dissociation of adsorbed (CH3)2NNH2 to adsorbed N(CH3)2 and NH2 on the Ru(0001) surface with CH2CHCHCH2 preadsorbed at a coverage of 2.0 nm⁻², surface cell area 1.02 nm² by harmonic transition-state theory on r2SCAN+rVV10//rev-vdW-DF2 (remark: the same calculation in rev-vdW-DF2 missed its lab check on clean surfaces' barriers; may be too fast, as any rise to the separated fragments isn't counted) -> log10 of the forward rate coefficient in s⁻¹ at 200 °C 9.9, log10 of the forward rate coefficient in s⁻¹ at 300 °C 10.5, log10 of the forward rate coefficient in s⁻¹ at 400 °C 10.9
reaction Ir(C2H4)2(acac)* → Ir(C2H4)(acac)* + C2H4* on Ir(211) precovered with 7.7 O per nm², 1.82 nm² cell, acac: acetylacetonate by harmonic transition-state theory on optB88-vdW//rev-vdW-DF2 (remark: the same calculation in rev-vdW-DF2 missed its lab check on clean surfaces' barriers; DFT didn't follow the whole path; may be too fast, as any rise to the separated fragments isn't counted) -> log10 of the forward rate coefficient in s⁻¹ at 200 °C 3.3, log10 of the forward rate coefficient in s⁻¹ at 300 °C 4.9, log10 of the forward rate coefficient in s⁻¹ at 400 °C 6.0, log10 of the probability of reaction per impinging gas molecule at 300 °C, provided the layer does not block it 0.0
the reaction Rh(EtCp)(cod)* → Rh(cyclo[CH2CH2CHCHCH2CHCHCH])(EtCp)* + H* on Rh(111) precovered with 10.2 H per nm², 1.57 nm² cell, cod: 1,5-cyclooctadiene by harmonic transition-state theory on rev-vdW-DF2 (remark: this method missed its lab check on clean surfaces' barriers; may be too fast, as any rise to the separated fragments isn't counted) -> log10 of the forward rate coefficient in s⁻¹ at 200 °C 8.2, log10 of the forward rate coefficient in s⁻¹ at 300 °C 9.0, log10 of the forward rate coefficient in s⁻¹ at 400 °C 9.5
reaction Mo(cyclo[C(CHCH3)CHCHCHCHCH])(PhEt)* → Mo(PhEt)* + cyclo[C(CHCH3)CHCHCHCHCH]* on Mo(111), PhEt: ethylbenzene by harmonic transition-state theory on optB88-vdW//rev-vdW-DF2 (remark: the same calculation in rev-vdW-DF2 missed its lab check on barriers; an adsorbate's ring lies on the surface, and has nearly left its metal; the barrier may be too low, as DFT didn't follow the whole path) -> log10 of the forward rate coefficient in s⁻¹ at 200 °C 8.2, log10 of the forward rate coefficient in s⁻¹ at 300 °C 9.0, log10 of the forward rate coefficient in s⁻¹ at 400 °C 9.5